Simulation summary

With DFT (r2SCAN), we obtain for FeCoPt2 (P4/mmm) a density ρ of 15.36 g/cc, an energy above the convex hull of competing phases of -27 meV/atom, a cohesive energy Ec of 5.48 eV per atom and a total DOS at the Fermi energy of 0.42 per eV per atom.
Calculations on rhombohedral In7Te10 (R32) with DFT (r2SCAN) yield a density ρ of 5.34 g/cc, an energy above the convex hull of competing phases of -4 meV/atom and a cohesive energy Ec of 2.78 eV per atom.